[PW91] TlGaSeTe [P4/mbm], (100) surface, 8.5 Å film (remark: doubtful: it includes the strain energy of another functional's geometry): γ_surf = 0.15 J/m2
[PBEsol] (11-20)-oriented TaVN2 surface [P-6m2, no. 187], 5.7 Å thick (remark: doubtful: it includes the strain energy of another functional's geometry): γ_surf = 3.37 J/m2
[PBE] (10-11)-oriented Au4Cu surface [R-3m, no. 166], 10.1 Å thick: γ_surf = 0.91 J/m2; vs experiment: Cu0.2Au0.8 (alloy): mean surface energy = 1.14 J/m² (1123 K)
[PBE] (110)-oriented Ni2AlSb surface [Pmm2, no. 25], 7.2 Å thick: γ_surf = 0.61 J/m2
[LDA] (100)-oriented ordered Ta0.5Nb0.5As0.5P0.5 surface [Imm2, no. 44], 5.0 Å thick: γ_surf = 2.86 J/m2
[PBEsol] (111)-oriented gold surface, 18.8 Å thick: γ_surf = 0.97 J/m2; vs experiment: Au (Fm-3m): mean surface energy = 1.41 J/m² (at melting point, in vacuum, zero creep)
[EAM (force field)] (001)-oriented Ti2Pd3 surface [Cmcm, no. 63], 6.8 Å thick (remark: doubtful: the cell's symmetry or starting geometry may have kept it from a lower structure): γ_surf = 1.54 J/m2
[PET-OMAD-S+D3(BJ) (machine-learned potential)] (11-20)-oriented ordered Ga0.5Al0.5N surface [P3m1, no. 156], 6.3 Å thick: γ_surf = 2.50 J/m2
[PW91] (100)-oriented HfWO4 surface [P21, no. 4], 9.8 Å thick (remark: doubtful: it includes the strain energy of another functional's geometry): γ_surf = 1.32 J/m2
[PBE] (11-20)-oriented Be2BiI surface [P3m1, no. 156], 10.3 Å thick (remark: doubtful: it includes the strain energy of another functional's geometry): γ_surf = -0.06 J/m2
[LDA] (100)-oriented LaPdGa3 surface [I-4m2, no. 119], 8.5 Å thick: γ_surf = 1.29 J/m2
[r2SCAN] (11-20)-oriented ordered InAs0.5Sb0.5 surface [P3m1, no. 156], 4.4 Å thick: γ_surf = 0.36 J/m2
[LDA] (11-20)-oriented ordered Ta0.5Nb0.5N surface [P-6m2, no. 187], 4.4 Å thick (remark: doubtful: it includes the strain energy of another functional's geometry): γ_surf = 3.18 J/m2
[LDA] (010)-oriented CdMnZnTe3 surface [Imm2, no. 44], 4.4 Å thick (remark: doubtful: it includes the strain energy of another functional's geometry): γ_surf = 0.42 J/m2
[PET-OMAD-S (machine-learned potential)] Ta2WMoSi8 [Cmm2], (010) surface, 4.0 Å film: γ_surf = 2.24 J/m2
[PET-OMat-S (machine-learned potential)] CV2 [P-3m1], (10-10) surface, 12.4 Å film: γ_surf = 3.16 J/m2
[PET-OMAD-S (machine-learned potential)] AuInSn [R-3m], (0001) surface, 15.3 Å film: γ_surf = 0.47 J/m2
[PET-OMat-S (machine-learned potential)] Ti5Te4 [I4/m], (001) surface, 7.4 Å film: γ_surf = 0.98 J/m2
[SevenNet-l3i5 (machine-learned potential)] (010)-oriented Rh2Sn surface [Pnma, no. 62], 8.4 Å thick: γ_surf = 1.35 J/m2
[PET-OMat-S (machine-learned potential)] Ca3SnH2 [Cmcm], (110) surface, 6.9 Å film: γ_surf = 0.57 J/m2
[EAM (force field)] (11-20)-oriented FeCoPt surface [P3m1, no. 156], 5.3 Å thick: γ_surf = 2.54 J/m2
[PET-OMat-S (machine-learned potential)] (001)-oriented Co5Pt surface [P2/m, no. 10], 18.4 Å thick: γ_surf = 2.27 J/m2
[PET-OMat-S (machine-learned potential)] FeNiB2 [Pmc21], (010) surface, 11.7 Å film: γ_surf = 2.32 J/m2
[r2SCAN] HfTiSi4 [Amm2], (010) surface, 7.2 Å film: γ_surf = 2.06 J/m2